formula; symmetry; case; functional; remark; result
ordered Hf₀.₅Zr₀.₅O₂; Cmmm; Cr(Hf); DFT-HSE06; this method missed its lab check on levels; "ZPL of the conduction-band-to-defect transition (initial charge state 0) 4.09 eV; E_rel (e⁻ capture at q = 0) 1.05 eV; mean phonon energy ħω for electron capture at q = 0 81 meV; S (Huang–Rhys, lower bound) for e⁻ capture at q = 0 13.0; classical electron capture barrier for charge state 0 2.21 eV; peak emission energy E_em for electron capture at charge 0 (if radiative) 3.04 eV"
α-cristobalite SiO₂(101) with single silanols (one OH per surface Si) at 4.9 per nm²; -; "reaction O-AlMe(OiPr)* + H → O-Al(OiPr)(CH2)* + H2 (hydrogen abstraction by a radical; following O-H* + AlMe2(OiPr) → O-AlMe(OiPr)* + CH4; the grafted Al is bonded to one O and one OH of the surface), surface cell area 1.63 nm²"; r²SCAN+rVV10; -; net Bader charge of the reacting C atom at the saddle point -0.78 e
polar orthorhombic (Pca21) Hf₀.₅Zr₀.₅O₂ with Ce on 12.5% of the cation sites; -; (001) layer biaxially strained by +2%, one Hf₁₄Zr₁₄Ce₄O₆₄ quasirandom cell, no configurational averaging; DFT-PBEsol; not checked against measurements; "tr(ε^S)/3 (static, relative) 29.9; clamped out-of-plane dielectric constant of the film (static) 31.0; one third of the trace of the optical dielectric tensor 5.67; ε_a at fixed strain (static, long axis) 25.0; static dielectric constant along b at fixed strain 33.6; ε_c at fixed strain (static, polar axis) 31.0"
Ga₂O₃ (amorphous); -; "Ga atom (bonded to 5 O; 2.18 Å from the defect) at an O vacancy holding two H (charge +2; as one H on metal and a hydroxyl; the missing O was bonded to 3 Ga; nearest metals Ga at 1.8 Å, Ga at 1.9 Å, Ga at 2.2 Å, Ga at 2.8 Å and Ga at 2.9 Å)"; DFT-r2SCAN; "not checked against measurements; a learned potential made the glass; without the cell's charged background, about 0.2 eV higher per unit of positive charge; with the core hole its sign may differ"; "Ga 1s binding energy shift without final-state effects, relative to the Ga average in the defect-free film 0.68 eV; Ga 1s BE shift (initial state only, same atom, defective minus pristine) 0.77 eV"
an isolated pair of neutral H and Ca atoms; -; lowest electronic state found, relative to the separate atoms; scalar-relativistic LDA; not checked against measurements; "V(r = 0.25 Å) 350.2 eV; V(r = 0.3 Å) 246.7 eV; V(r = 0.35 Å) 177.4 eV; V(r = 0.4 Å) 129.4 eV; V(r = 0.45 Å) 95.60 eV; V(r = 0.5 Å) 71.53 eV"
gas-phase reaction Ge(vinyl)4 → GeH(vinyl)3 + C2H2; -; -; CCSD(T)//PBE0-D3(BJ); not checked against measurements; reaction enthalpy at 298 K 163.1 kJ mol⁻¹
HfCp(NMe2)3 adsorbed on bare Ti(0001); -; undissociated, 0.84 molecules/nm²; r²SCAN+rVV10; "the slab's magnetism is unchecked; the slab's magnetism is probably much exaggerated; at best metastable, as a reacted form is lower in r2SCAN+rVV10"; "E_def(surface) 0.54 eV; adsorbate deformation energy 4.29 eV; interaction energy between the distorted adsorbate and distorted surface -7.95 eV; nonlocal dispersion component of E_ads -0.92 eV"
reaction FeO(OH)(g) → FeO(g) + OH(g); -; -; PBE0-D3(BJ)//ωB97X-D3(BJ); "not checked against measurements; the double hybrid and the other functionals disagree; a ground state's spin is unsure"; D_0 3.75 eV
c-boron arsenide; -; Ti(B), charge +1, atom: As with 4 B at 2.07 to 2.10 Å and 1 Ti at 3.19 Å, 3.2 Å from the defect; HSE06 ΔSCF on r²SCAN geometries; such values missed their lab check; As 3d BE shift vs. pristine crystal 0.58 eV
amorphous InGaZnO4; -; "O atom (bonded to 3 Ga; 3.08 Å from the defect) at an O vacancy (charge +2; the missing O was bonded to 1 In, 1 Ga and 1 Zn; nearest metals In at 1.7 Å, Zn at 2.1 Å, Zn at 3.0 Å, Ga at 3.1 Å and Ga at 3.4 Å)"; DFT-r2SCAN; "such values missed their lab check; a learned potential made the glass; includes a lasting rearrangement of the glass"; "C_Q(¹⁷O) 5.62 MHz; electric field gradient asymmetry parameter 0.20"
2H-molybdenum disulfide; P6₃/mmc; Alᵢ; DFT-HSE06; "a lower state may be missing; this method missed its lab check"; "transition level ε(+2/+1) measured from the VBM 0.44 eV; transition level ε(+2/+1) measured down from the CBM 1.00 eV"
chain-C6 adsorbed on Al/Rh-terminated RhAl(110); -; chain-C6: a chain of bare carbon atoms; RPBE//rev-vdW-DF2; the same calculation in rev-vdW-DF2 missed its lab check; E_f (vs. CH₄(g), H₂(g)) 13.13 eV